{"compound": "In₂SnO₅", "space_group": "#63", "system": "(001) slab, 5.2 Å slab", "method": "SG4", "ionization potential [eV]": 5.3}
{"compound": "SrPdF₆", "space_group": "#166", "system": "(112̄0) slab, 10.9 Å slab", "method": "optB88-vdW", "ionization potential [eV]": 8.6}
{"compound": "ordered Cd₀.₅Zn₀.₅S", "space_group": "#115", "system": "(100) slab, 17.7 Å slab", "method": "HSE", "ionization potential [eV]": 6.6}
{"compound": "ordered Sb₂Se₁.₅Te₁.₅", "system": "2D form", "method": "r2SCAN+D3(BJ)", "remark": "doubtful", "ionization potential [eV]": 5.3}
{"compound": "CsCNSe", "space_group": "#62", "system": "(100) slab, 12.1 Å slab", "method": "GGA-PBEsol", "ionization potential [eV]": 5.4}
{"compound": "BaV₂F₆", "space_group": "#162", "system": "(112̄0) slab, 8.3 Å slab", "method": "HISS", "remark": "not the ground state", "ionization potential [eV]": 5.3}
{"compound": "Ba4SiCl4", "space_group": "C2/m", "system": "(110) surface, 13.2 Å film", "method": "GGA-PBEsol", "ionization potential [eV]": 2.8}
{"compound": "ScAlO₃ perovskite", "system": "(100) slab, 5.2 Å slab", "method": "r²SCAN", "ionization potential [eV]": 6.2}